Computed values

wurtzite ZnO, zinc monovacancy, spin state with total moment 1 μB for defect charge -1 and 0 μB for defect charge -2 by DD-r2SCAN -> mass-weighted lattice relaxation ΔQ between the -1 and -2 charge states 2.58 amu^½ Å, max. atomic displacement, -1/-2 0.17 Å
gas-phase dissociation GeMeI3⁺ (rearranged) → GeMeI2 + I⁺ by ωB97M-V//ωB97X-D3(BJ) (remark: not checked against measurements) -> 0 K dissociation energy 3.87 eV
CH$_{4}$ adsorbed on diamond(100)-(2×1) with one H on each dimer atom, molecularly adsorbed at 0.99 per nm² by ωB97M-V//r2SCAN+rVV10 (remark: not checked against measurements) -> energy of adsorption, negative when adsorption is favorable -0.13 eV
zinc-blende GeSi (F-43m), Ni on Si's site by r2SCAN with HSE06 band edges (remark: this method missed its lab check on levels) -> ZPL (h⁺ capture at q = -1) 0.57 eV
SiO$_{2}$/Si(001) (model 3), O atom (bonded to 2 Si at 1.63 to 1.65 Å with an angle of 135°; 2.7 Å from the defect's centre; 1.2 Å into the amorphous SiO2 from the interface) at a Si dangling bond (backed by three Si, a centre of the Pb family) with N in place of the Si (charge 0; 1.1 Å into the Si from the interface) in a stack by HSE06 hybrid DFT (remark: one small model of the interface) -> ground-state O partial charge from intrinsic atomic orbitals -0.91 e
C on O's site near the interface of amorphous SiO2 on amorphous InGaZnO4 (model 2), 6.6 Å into the amorphous InGaZnO4 from interface 1 by TASK (remark: one site in one model; one charge is only metastable; includes a wider rearrangement of the stack; an unsure charge correction; the same calculation in HSE06 missed its lab check) -> (+4/+3) charge transition level above the VBM of amorphous InGaZnO$_{4}$ 3.61 eV
gas-phase reaction Pt(PF3)4 → Pt(PF3)3 + PF3 by CCSD(T)//PBE0-D3(BJ) (remark: not checked against measurements) -> 298 K enthalpy of reaction 111.8 kJ/mol
cubic Pd (Fm$\bar{3}$m), slip by 1/6[11$\bar{2}$] on the (111) plane, compressed by 3% perpendicular to the plane, with the work term for that constant stress included by r2SCAN meta-GGA -> Burgers vector magnitude of the slip 1.596 Å
monoclinic ZrO2 (P21/c), interstitial Zr, charge +3, spin 1/2, about C1 symmetry, nucleus: Zr with 7 O at 2.03 to 2.38 Å and 1 Zr at 2.57 Å, part of the defect and with the most spin by r2SCAN on HSE06 geometries (remark: not checked against measurements) -> e²qQ/h (⁹¹Zr) -70.7 MHz
(110) face of tantalum with one titanium atom incorporated substitutionally in its first atomic layer by r2SCAN+rVV10 on rescaled rev-vdW-DF2 geometries (remark: the same calculation in rev-vdW-DF2 missed its lab check on pure metals) -> E$_{sub}$ (Ti replacing Ta, solid Ti and Ta as references) -0.16 eV, energy change on moving the impurity to this site from an equivalent site 4.6 Å below the surface -0.33 eV
gaseous Sb(NMe2) by PBE0-D3(BJ) (remark: a ground state's spin is unsure) -> E$_{BS}$ − E$_{T}$ (broken-symmetry singlet vs triplet) 11.1 kJ/mol
*CH$_{2}$NH → *CH$_{2}$N + *H over Ni(111) by optB88-vdW//rev-vdW-DF2 (remark: the same calculation in rev-vdW-DF2 missed its lab check) -> E$_{a}$ from the adsorbed reactant 0.68 eV, transition-state level on the energy profile, with the gas-phase reactant as zero -0.55 eV
unsupported ultrathin film of alpha-phase Ga$_{2}$O$_{3}$ (corundum, R$\bar{3}$c) consisting of 8 cation layers parallel to (01$\bar{1}$2), indices based on a 5.0 × 5.0 × 13.4 Å unit cell, bare surfaces by r2SCAN+rVV10 (remark: not checked against measurements) -> surface energy γ (mean of both faces) 1.78 J/m², energy relative to the bulk β (C2/m) phase 368.2 meV per cation, energy of the crystal that it was cut from relative to the bulk β (C2/m) phase -1.3 meV per cation, magnitude of the vacuum potential step across the slab 0.00 eV
(In + F)-doped rutile TiO$_{2}$ (8-f.u. cell, 1 Ti replaced with In, 1 O replaced with F), energetically preferred among the configurations studied, no residual stress, space group No. 8 (Cm), a ≤ b (ideal rutile host axes), monodomain at 0 K with strain held fixed by r2SCAN+rVV10 with PBEsol's Born charges and ε∞ (remark: this method missed its lab check; undoped rutile TiO2 comes out much too soft) -> lowest principal static dielectric constant 65.5, middle eigenvalue of the static dielectric tensor 142, max. principal static k-value 149
Pd2Si (P-62m), antisite disorder, long-range order parameter 0.76, where 1 is ordered and 0 random, atoms at rest, averaged over directions by LDA + Kubo-Greenwood on PBEsol geometries (remark: not checked against measurements; part may come from the host's own distortion; the lattice partly rebuilt itself on relaxing; a cell changed shape, which a film might not allow; not fully relaxed) -> electrical resistivity in the T → 0 limit 136 uOhm cm
the gas-phase dissociative electron attachment e⁻ + MoSCl → MoS + Cl⁻ by CCSD(T)//ωB97X-D3(BJ) (remark: not checked against measurements; some of this molecule's thresholds have a large triples correction) -> thermodynamic energy threshold E$_{thr}$ at 0 K 0.97 eV